Simulation summary

compound, space group, case, functional, remark, result
aqueous cleavage of the Si-O bond of SiH(OSiH3)2-OSiH3 (a cluster model of hydrogen silsesquioxane) by acid hydrolysis with H3O⁺, -, "3 further explicit waters, etchant at 1 mol/L, associative path", ωB97M-V/SMD//B3LYP-D4, "this method missed its lab check; probably too high, as the hydronium must stay beside the bond", "Gibbs energy of the reactant complex relative to the separated reactants (25 °C) 48.2 kJ/mol; Gibbs energy of the first transition state relative to the separated reactants (Si-O forms and H transfer, 25 °C) 89.9 kJ/mol; Gibbs energy of the first intermediate relative to the separated reactants (adduct, 25 °C) 78.2 kJ/mol; Gibbs energy of the second intermediate relative to the separated reactants (adduct, 25 °C) 79.8 kJ/mol; Gibbs energy of the second transition state relative to the separated reactants (Si-O breaks and H transfer, 25 °C) 88.8 kJ/mol; Gibbs energy of the product complex relative to the separated reactants (25 °C) 59.4 kJ/mol"
saturated AlN(10-10) with one Al–NH2 bond per topmost Al and one N–H bond per topmost N, -, "band of the bend of NH bonded to three Al (the higher in wavenumber of 2 such; one mode per cell) at the reacting site before the step N-H* + Hf(NEtMe)4 → N-Hf(NEtMe)3* + HNEtMe, 0.9 nm² cell", PBEsol, -, harmonic wavenumber 996 cm-1
amorphous In-Ga oxide (In:Ga = 3:1), -, "In atom (bonded to 5 O at 2.15 to 2.30 Å), defect-free, quenched sample 3", r2SCAN, "such values missed their lab check, which had only other elements; a learned potential made the glass", quadrupole coupling C_Q of ¹¹⁵In 245 MHz; field-gradient asymmetry η 0.62
clean RuAl(110) slab, -, "I atom (in I3Ti; bonded to Ti, and to 2 Ru of the surface; one of 2 alike) of reacted TiI4 (split into I3Ti (on Al and Ru) and I (on Al and Ru)), coverage 1.00 per nm²", r2SCAN ΔSCF on r2SCAN+rVV10 geometries, "its lab check passed, but had no case like this; other products may be lower", "core-level I 3d5/2 binding energy (from the Fermi level, calibrated to one measured line) 619.75 eV"
non-resonant production of the fragment ion pair As⁺ + SH⁻ by electron impact on gaseous As(SH), -, -, ωB97M-V//ωB97X-D3(BJ), not checked against measurements; an atom's spin-orbit lowering may be too small, thermochemical threshold energy at 0 K 9.85 eV
"hydroxylated MgO(111), with 13.1 bridging OH per nm²", -, "band of the antisymmetric C-H stretch of CH3 bonded to Si (6 modes per cell) at the reacting site after the step O-H* + SiMe3(NMe2) → O-SiMe3* + HNMe2, 0.9 nm² cell", r2SCAN+rVV10, the product may have lower forms, mean length of the stretching bonds 1.096 Å; Cartesian force constant between the bond's two atoms (along the bond) 29.6 eV/Å²
H/Ir(111) with 3.9 H atoms nm⁻² adsorbed on the originally clean surface, -, 0.76 nm² cell, r2SCAN+rVV10, -, mean Bader charge (added H bonded to 1 Ir) -0.06 e; mean H-Ir bond length (added H bonded to 1 Ir) 1.585 Å
hexagonal PtLi, "P-6m2, no. 187", "averaged over orientations, single crystal with fully diffuse surfaces", RPBE + a Boltzmann size-effect model, not checked against measurements; its bulk resistivity comes from a calculation that missed its lab check, square-wire resistivity at 295 K (5 nm wide) 40.5 μΩ cm; square-wire resistivity at 295 K (10 nm wide) 23.5 μΩ cm; square-wire resistivity at 295 K (20 nm wide) 14.8 μΩ cm; square-wire resistivity at 295 K (50 nm wide) 9.55 μΩ cm